Crystal  Case  Theory  Remark  Energy relative to the start at s = 0.33 Å [meV per 5-atom cell]  Energy relative to the start at s = 0.66 Å [meV per 5-atom cell]  Energy relative to the start at s = 1 Å [meV per 5-atom cell]  Energy relative to the start at s = 1.34 Å [meV per 5-atom cell]  Energy relative to the start at s = 1.67 Å [meV per 5-atom cell]  Energy relative to the start at s = 2.02 Å [meV per 5-atom cell]
Al2S2Se monolayer, α-In2Se3 structure, sulfur-aluminum-sulfur-aluminum-selenium from the bottom  uniform switching at fixed lattice from fourfold-below, sixfold-above, s = path length summed over all atoms, polar form having its fourfold metal below  r2SCAN+rVV10  not checked against measurements  12.4  42.0  80.8  121.0  156.3  189.0